Simulation summary

α-cristobalite SiO<sub>2</sub> (101) with silanol number α<sub>OH</sub> = 4.9 nm⁻² (single silanols), O atom (in C2H6InO3; bonded to C and O) of the adsorbed product of the step O-InMe2* + O3 → O-InMe(CH2-OOOH)* (earlier: InMe3 binds at O-H and loses Me as CH4), θ = 0.61 nm⁻²
functional: r2SCAN ΔSCF on r2SCAN+rVV10 geometries
remark: its lab check passed, but had no case like this; the product may have lower forms
O 1s binding energy (referenced to the vacuum level of the adsorbate-free surface, calibrated to one measured line): 539.16 eV
XPS chemical shift of O 1s from the substrate component: 1.19 eV
initial-state contribution to the O 1s core-level shift relative to the substrate peak: 1.66 eV
final-state contribution to the O 1s core-level shift relative to the substrate peak: -0.47 eV